Simulation summary

At the r²SCAN level, Mg2AlSbN4 (Pmn21, #31) shows a compression modulus of 147 GPa.

According to r²SCAN+rVV10, Be5PoTe4 (I-4, #82) (temperature: 300) has a lattice thermal conductivity κL in the c direction at 300 K from the phonon BTE with the r2SCAN functional of 33.95 W/m·K.